At the r2SCAN+rVV10//rev-vdW-DF2 level, the surface reaction Si3H8* → SiH3SiH2SiH2* + H* on the Si-terminated MnP-type RhSi(011) surface (axes b < a < c) (remark: the same calculation in rev-vdW-DF2 missed its lab check; it probably has a faster way to split; no saddle, as the path falls straight to the products) shows an activation energy along the proposed path, from the adsorbed reactant of 0.17 eV and an apparent barrier along the proposed path, referenced to the gas-phase reactant of -1.17 eV.
At the RPBE//rev-vdW-DF2 level, AlH(CH3)2Cl(ads) → Al(CH3)2Cl(ads) + H(ads) on Al-terminated Al3Ti(110) (remark: no saddle was found on the path; the top lies below the separated reactants or products) shows an activation energy along the proposed path, from the adsorbed reactant of 0.04 eV.
At the optB88-vdW//rev-vdW-DF2 level, the reaction Rh(PF3)* → Rh* + PF3* on Rh(111) precovered with 3.0 PF3 per nm² (1.01 nm² surface supercell) (remark: the same calculation in rev-vdW-DF2 missed its lab check on clean surfaces' barriers; the layer rearranges into a higher form than its reference, and a lower one may exist; no saddle, and the path may rise further) shows an activation energy along the proposed path, from the adsorbed reactant of 0.42 eV and a maximum energy along the proposed path relative to the separately adsorbed products of 0.52 eV.
At the rev-vdW-DF2 level, the elementary step Mo(CH3)* + * → Mo* + CH3* on Mo(321) (remark: this method missed its lab check; no saddle, as the path falls straight to the products) shows an activation energy along the proposed path, from the adsorbed reactant of 0.06 eV.
At the r2SCAN+rVV10//rev-vdW-DF2 level, ring cleavage of surface-bound cyclo[CCCHCHCH] to give the open-chain species CCHCHCHC* on Ru(10-11) (remark: the same calculation in rev-vdW-DF2 missed its lab check; no saddle, as the path falls straight to the products) shows an activation energy along the proposed path, from the adsorbed reactant of 0.76 eV.
At the rev-vdW-DF2 level, the loss of one F atom from adsorbed IrF2 to the Ir(211) surface, leaving IrF* and F* (remark: this method missed its lab check; no saddle was found on the path) shows an activation energy along the proposed path, from the adsorbed reactant of 0.06 eV.
According to rev-vdW-DF2, the dissociation of SiH2N(C(CH3)(NCH3))(CH3)* into Me-amd* and SiH2* on the Ni-terminated δ-Ni2Si(100) surface (axes b < a < c) (Me-amd: N,N'-dimethylacetamidinate) (remark: this method missed its lab check; no saddle was found on the path) has an activation energy along the proposed path, from the adsorbed reactant of 0.50 eV.
At the rev-vdW-DF2 level, the reaction Rh(C2H4)(Cp)* → Rh(Cp)* + C2H4* on Al/Rh-terminated RhAl(110) (remark: this method missed its lab check; no saddle, as the path falls straight to the products) shows an activation energy along the proposed path, from the adsorbed reactant of 0.61 eV.